Simulation summary

Ge substituting for Si (8-fold site) in UFe5Si3 (space group P4/mmm) (1 in 12) was studied in DFT (PBEsol) (remark: doubtful), where its ΔE$_{sub}$ equals 0.9 eV. Zn substituting for Mg in MgSc2CSn (space group P2/m) (1 in 6) was studied in DFT-LDA (remark: doubtful: it includes the strain energy of another functional's geometry), where its ΔE$_{sub}$ equals 0.4 eV. Within DFT (PBEsol), an O substitutional on N (next to 1 Ti and 5 Zr) in N$_{4}$TiZr$_{3}$ (space group No. 139) (1 of 16 replaced) is found to have a ΔE$_{sub}$ of -1.5 eV. Within DFT-LDA, Sb substituting for Si in Ag2ZnSiTe4 (space group I-42m) (1 in 5) (remark: doubtful: it includes the strain energy of another functional's geometry) is found to have a ΔE$_{sub}$ of 0.7 eV. Within r²SCAN+D3(BJ)+SOC, I substituting for Se in K2HgGeSe4 (space group I-42m) (1 in 16) (remark: doubtful: it includes the strain energy of another functional's geometry) is found to have a ΔE$_{sub}$ of 0.5 eV. A Si substitutional on Ga in Ga$_{4}$Pd$_{3}$Y (space group No. 123) (1 of 16 replaced) was studied in r2SCAN meta-GGA, where its ΔE$_{sub}$ equals 0.1 eV. A Zn substitutional on Al (site 1 of 3) in Al$_{6}$CuPt (space group No. 47) (1 of 24 replaced) was studied in HSE06 hybrid DFT (remark: doubtful), where its ΔE$_{sub}$ equals 0.3 eV. Within r²SCAN+rVV10, a Fe substitutional on Mn (next to 6 Al and 6 Mn) in γ2-Al$_{8}$Mn$_{5}$ (1 of 10 replaced) (remark: doubtful: it includes the strain energy of another functional's geometry) is found to have a ΔE$_{sub}$ of 0.1 eV.